Computed values

amorphous In-Ga-Zn oxide (In:Ga:Zn = 5:1:6), Zn atom (neighbours O at 1.95, 1.98 and 2.08 Å; nearest metal Zn at 2.77 Å; 1.77 Å from the defect) with the most spin in its sphere at an O vacancy (charge +1; the missing O was bonded to 1 In, 1 Ga and 2 Zn; nearest metals Zn at 1.8 Å, Zn at 1.8 Å, In at 2.6 Å, Ga at 2.9 Å and Zn at 3.5 Å)
functional: r2SCAN
remark: a learned potential made the glass; it may ionize in a larger cell; this form is never the stable one in HSE06
s-projected atomic spin population (PAW sphere): 0.056 electrons
p-projected spin density integrated over the atomic PAW sphere: 0.048 electrons
atomic d spin population ρd within the PAW radius: 0.006 electrons

a 2-atom Mo cluster on Cu(100), lowest form found, unreacted with the surface
functional: PBEsol
remark: the same calculation in r2SCAN+rVV10 missed its lab check
binding energy per atom relative to isolated adatoms (positive = bound): 1.68 eV
dissociation energy for loss of one atom as an isolated adatom: 3.37 eV
formation energy per atom relative to the bulk metal: 2.28 eV
average binding energy per atom of the supported cluster, free-atom reference (positive = bound): 4.84 eV

4H-SiC in P6₃mc, carbon vacancy adjacent to a chlorine atom occupying a carbon lattice site, 4H polytype, charge +2, spin 1/2, on the quasi-cubic site of C and the quasi-cubic site of C, about C1 symmetry, nucleus: Si with 3 C at 1.87 to 1.91 Å and 1 Si at 2.62 Å, 3.2 Å from the atom with the most spin
functional: r2SCAN on HSE06 geometries
remark: the isotropic part lacks core polarization
²⁹Si Fermi contact term: -213 MHz
anisotropic ²⁹Si hyperfine constant b (A∥ = a + 2b): -23.9 MHz

MoP in P-6m2, H migration by the interstitial mechanism, no tunneling, in the fastest direction, along [001]
functional: RPBE + harmonic transition-state theory on rescaled r2SCAN geometries and vibrations
remark: not checked against measurements
log₁₀ D (D in m²/s) at 100 °C: -22.6
log₁₀ D (D in m²/s) at 400 °C: -15.1
log₁₀ D (D in m²/s) at 800 °C: -11.6
effective activation energy of diffusivity, −kB d(ln D)/d(1/T), at 400 °C: 1.26 eV
base-10 logarithm of the Arrhenius prefactor for diffusion in m²/s at 400 °C: -5.7